DFT results

The (11-20) surface of GaAlNP (space group P3m1) (7.0 Å film) was studied in r²SCAN (remark: doubtful: it includes the strain energy of another functional's geometry), where its surface energy equals 0.5 J/m².